Simulation summary

1. monoclinic WMo3S2Se6 (Pm, monoclinic), Mo-site Ta (Ta_Mo) (site 2 of 3), on 1 of 6 sublattice sites: GGA-PBEsol (remark: doubtful: it includes the strain energy of another functional's geometry) substitution energy -0.4 eV
2. Ag2In2Se3Te (C2), Ga substituting for In, 1 in 8: vdW-DF2 (remark: doubtful: it includes the strain energy of another functional's geometry) substitution energy 0.0 eV